Calculated properties

compound & system & theory & remark & result \\
\hline
aqueous cleavage of the Si-Ge bond of Si(OSiH3)3-GeH3 (a cluster model of SiGe under its native oxide) by HF & 3 further explicit waters, etchant at 1 mol/L, associative path & LC-ωPBE-D3(BJ)/SMD//B3LYP-D4 & this method missed its lab check; a structure keeps a stray imaginary mode & ΔG of the second intermediate vs. separated reactants (bond broken, new group bound to the center, 25 °C) 53.9 kJ mol⁻¹ \\
aqueous Si(OSiH$_{3}$)$_{2}$Cl-OSiH$_{3}$ + HF reaction (Si–O cleavage, SiO$_{2}$ cluster model) & 3 further explicit waters, etchant at 1 mol/L, associative path & ωB97M-V/SMD//B3LYP-D4 & this method missed its lab check; a structure keeps a stray imaginary mode & ΔG(IM2) relative to isolated reactants (adduct, T = 25 °C) 42.2 kJ mol⁻¹ \\
the aqueous cleavage of the Si-O bond of Si(OSiH3)2(OH)-OSiH3 (a cluster model of SiO2) by acid hydrolysis with H3O⁺ & 3 further explicit waters, etchant at 1 mol/L, associative path & DLPNO-CCSD(T)/CBS//B3LYP-D4 plus ωB97M-V/SMD solvation & this method missed its lab check; a structure keeps a stray imaginary mode; probably too high, as the hydronium must stay beside the bond & ΔG(IM2) relative to isolated reactants (adduct, T = 25 °C) 86.9 kJ mol⁻¹ \\